Relaxed structures from a DFT study of GaSb (F-43m); in uniaxial strain normal to (111)

They can include metastable forms, forms that only their symmetry keeps from distorting, and reference structures, such as a clean host or a free molecule. Many lattices were held, and may come from another functional.

The crystal (GaSb), relaxed in r2SCAN with its uniaxial tensile strain held at 1.2% and no other strain:
{"group": "R3m", "cell": {"a": 4.338, "c": 10.754}, "sites": [["Ga", "3a", 0, 0, 0.9995], ["Sb", "3a", 0, 0, 0.7505]]}

The crystal (GaSb), relaxed in r2SCAN with its uniaxial tensile strain held at 3% and no other strain:
{"group": "R3m", "cell": {"a": 4.338, "c": 10.945}, "sites": [["Ga", "3a", 0, 0, 0.9988], ["Sb", "3a", 0, 0, 0.7512]]}

The crystal (GaSb), relaxed in r2SCAN with its uniaxial tensile strain held at 6% and no other strain:
{"group": "R3m", "cell": {"a": 4.338, "c": 11.264}, "sites": [["Ga", "3a", 0, 0, 0.9981], ["Sb", "3a", 0, 0, 0.7519]]}

The crystal (GaSb), relaxed in r2SCAN with its uniaxial tensile strain held at 9% and no other strain:
{"group": "R3m", "cell": {"a": 4.338, "c": 11.583}, "sites": [["Ga", "3a", 0, 0, 0.9978], ["Sb", "3a", 0, 0, 0.7522]]}

The crystal (GaSb), relaxed in r2SCAN with its uniaxial tensile strain held at 12% and no other strain:
{"group": "R3m", "cell": {"a": 4.338, "c": 11.902}, "sites": [["Ga", "3a", 0, 0, 0.9981], ["Sb", "3a", 0, 0, 0.7519]]}

The crystal (GaSb), relaxed in r2SCAN with its uniaxial tensile strain held at 18% and no other strain:
{"group": "R3m", "cell": {"a": 4.338, "c": 12.539}, "sites": [["Ga", "3a", 0, 0, 0.0014], ["Sb", "3a", 0, 0, 0.7486]]}

The crystal (GaSb), relaxed in r2SCAN with its uniaxial tensile strain held at 15% and no other strain:
{"group": "R3m", "cell": {"a": 4.338, "c": 12.221}, "sites": [["Ga", "3a", 0, 0, 0.9993], ["Sb", "3a", 0, 0, 0.7507]]}

The crystal (GaSb), relaxed in PBEsol with its uniaxial tensile strain held at 1.2% and no other strain:
{"group": "R3m", "cell": {"a": 4.322, "c": 10.715}, "sites": [["Ga", "3a", 0, 0, 0.0006], ["Sb", "3a", 0, 0, 0.2494]]}

The crystal (GaSb), relaxed in PBEsol with its uniaxial tensile strain held at 3% and no other strain:
{"group": "R3m", "cell": {"a": 4.322, "c": 10.905}, "sites": [["Ga", "3a", 0, 0, 0.0013], ["Sb", "3a", 0, 0, 0.2487]]}

The crystal (GaSb), relaxed in PBEsol with its uniaxial tensile strain held at 6% and no other strain:
{"group": "R3m", "cell": {"a": 4.322, "c": 11.223}, "sites": [["Ga", "3a", 0, 0, 0.002], ["Sb", "3a", 0, 0, 0.248]]}

The crystal (GaSb), relaxed in PBEsol with its uniaxial tensile strain held at 9% and no other strain:
{"group": "R3m", "cell": {"a": 4.322, "c": 11.54}, "sites": [["Ga", "3a", 0, 0, 0.0026], ["Sb", "3a", 0, 0, 0.2474]]}

The crystal (GaSb), relaxed in PBEsol with its uniaxial tensile strain held at 12% and no other strain:
{"group": "R3m", "cell": {"a": 4.322, "c": 11.858}, "sites": [["Ga", "3a", 0, 0, 0.0026], ["Sb", "3a", 0, 0, 0.2474]]}

The crystal (GaSb), relaxed in PBEsol with its uniaxial tensile strain held at 15% and no other strain:
{"group": "R3m", "cell": {"a": 4.322, "c": 12.176}, "sites": [["Ga", "3a", 0, 0, 0.0019], ["Sb", "3a", 0, 0, 0.2481]]}

The crystal (GaSb), relaxed in PBEsol with its uniaxial tensile strain held at 18% and no other strain:
{"group": "R3m", "cell": {"a": 4.322, "c": 12.493}, "sites": [["Ga", "3a", 0, 0, 0.0003], ["Sb", "3a", 0, 0, 0.2497]]}

The crystal (GaSb), relaxed in PBEsol with its uniaxial tensile strain held at 21% and no other strain:
{"group": "R3m", "cell": {"a": 4.322, "c": 12.811}, "sites": [["Ga", "3a", 0, 0, 0.9972], ["Sb", "3a", 0, 0, 0.2528]]}

The crystal (GaSb), relaxed in PBEsol with its uniaxial tensile strain held at 19.5% and no other strain:
{"group": "R3m", "cell": {"a": 4.322, "c": 12.652}, "sites": [["Ga", "3a", 0, 0, 0.9987], ["Sb", "3a", 0, 0, 0.2513]]}

The crystal (GaSb), relaxed in PBEsol with its uniaxial tensile strain held at 18.75% and no other strain:
{"group": "R3m", "cell": {"a": 4.322, "c": 12.573}, "sites": [["Ga", "3a", 0, 0, 0.9994], ["Sb", "3a", 0, 0, 0.2506]]}

The crystal (GaSb), relaxed in PBEsol with its uniaxial tensile strain held at 16.5% and no other strain:
{"group": "R3m", "cell": {"a": 4.322, "c": 12.334}, "sites": [["Ga", "3a", 0, 0, 0.001], ["Sb", "3a", 0, 0, 0.249]]}

The crystal (GaSb), relaxed in RPBE with its uniaxial tensile strain held at 1.2% and no other strain:
{"group": "R3m", "cell": {"a": 4.443, "c": 11.014}, "sites": [["Ga", "3a", 0, 0, 0.9995], ["Sb", "3a", 0, 0, 0.7505]]}

The crystal (GaSb), relaxed in RPBE with its uniaxial tensile strain held at 3% and no other strain:
{"group": "R3m", "cell": {"a": 4.443, "c": 11.209}, "sites": [["Ga", "3a", 0, 0, 0.9989], ["Sb", "3a", 0, 0, 0.7511]]}

The crystal (GaSb), relaxed in RPBE with its uniaxial tensile strain held at 6% and no other strain:
{"group": "R3m", "cell": {"a": 4.443, "c": 11.536}, "sites": [["Ga", "3a", 0, 0, 0.9983], ["Sb", "3a", 0, 0, 0.7517]]}

The crystal (GaSb), relaxed in RPBE with its uniaxial tensile strain held at 9% and no other strain:
{"group": "R3m", "cell": {"a": 4.443, "c": 11.862}, "sites": [["Ga", "3a", 0, 0, 0.9981], ["Sb", "3a", 0, 0, 0.7519]]}

The crystal (GaSb), relaxed in RPBE with its uniaxial tensile strain held at 12% and no other strain:
{"group": "R3m", "cell": {"a": 4.443, "c": 12.189}, "sites": [["Ga", "3a", 0, 0, 0.9986], ["Sb", "3a", 0, 0, 0.7514]]}

The crystal (GaSb), relaxed in RPBE with its uniaxial tensile strain held at 18% and no other strain:
{"group": "R3m", "cell": {"a": 4.443, "c": 12.842}, "sites": [["Ga", "3a", 0, 0, 0.0027], ["Sb", "3a", 0, 0, 0.7473]]}

The crystal (GaSb), relaxed in RPBE with its uniaxial tensile strain held at 16.5% and no other strain:
{"group": "R3m", "cell": {"a": 4.443, "c": 12.679}, "sites": [["Ga", "3a", 0, 0, 0.0013], ["Sb", "3a", 0, 0, 0.7487]]}

The crystal (GaSb), relaxed in RPBE with its uniaxial tensile strain held at 15% and no other strain:
{"group": "R3m", "cell": {"a": 4.443, "c": 12.515}, "sites": [["Ga", "3a", 0, 0, 0.0002], ["Sb", "3a", 0, 0, 0.7498]]}
